DFT results

hexagonal YFrTe<sub>2</sub> (space group P6<sub>3</sub>/mmc, #194) (with the lattice vectors of FrScTe<sub>2</sub>) was studied in MS1, where its theoretical direct band gap equals 1.955 eV.
Within HSE12s, rhombohedral Ga<sub>3</sub>In<sub>2</sub>P<sub>4</sub>As (space group R3m, #160) is found to have a theoretical direct band gap of 1.091 eV and a hole effective mass m<sub>h</sub>* harmonically averaged over directions of 0.248 m0.